When MnTeS (F-43m) is calculated with DFT-r2SCAN, the bulk elastic modulus is 35 GPa.
When Ti6CN (P-31c, trigonal) is calculated with DFT-r2SCAN, the bulk elastic modulus is 159 GPa.
We ran DFT-r2SCAN on PtIrMg2 (Fm-3m, cubic) and found that its bulk elastic modulus is 150 GPa.
We ran DFT-r2SCAN on M-type TaLuO4 and found that its bulk elastic modulus is 174 GPa.